Calculated properties

r²SCAN gives Y3Pt8Cu (R3m) an average Bader volume of Y of 14.4 Å^3, an average Bader volume of Pt of 19.9 Å^3 and an average Bader volume of Cu of 15.3 Å^3.

r²SCAN gives TiTaIn2 (P4/mmm) an average Bader volume of Ti of 14.1 Å^3, an average Bader volume of Ta of 18.9 Å^3 and an average Bader volume of In of 22.0 Å^3.

r²SCAN predicts that Fr3EuF6 (R-3m) has an average Bader volume of Fr of 41.3 Å^3, an average Bader volume of Eu of 15.2 Å^3 and an average Bader volume of F of 18.1 Å^3.

r²SCAN gives CaY5Mg6 (Immm) an average Bader volume of Ca of 16.8 Å^3, an average Bader volume of Y of 24.6 Å^3 and an average Bader volume of Mg of 33.2 Å^3.

r2SCAN+rVV10 predicts that Rb2TlBaBr5 (Cmc21) has an average Bader volume of Rb of 30.5 Å^3, an average Bader volume of Tl of 34.4 Å^3, an average Bader volume of Ba of 28.3 Å^3 and an average Bader volume of Br of 45.2 Å^3.

r²SCAN gives Cu8Au3 (C2/m) an average Bader volume of Cu of 11.4 Å^3 and an average Bader volume of Au of 18.1 Å^3.

r²SCAN predicts that LaPdIn6 (P4/mmm) has an average Bader volume of La of 27.2 Å^3, an average Bader volume of Pd of 22.0 Å^3 and an average Bader volume of In of 25.4 Å^3.

r²SCAN predicts that LaCuAsP (Imm2) has an average Bader volume of La of 21.1 Å^3, an average Bader volume of Cu of 13.7 Å^3, an average Bader volume of As of 24.2 Å^3 and an average Bader volume of P of 22.7 Å^3.